Crystal; Symmetry; Method; Compression modulus [GPa]
PdCu2Ag; P4/mmm; PET-OMAD-S (machine-learned potential); 149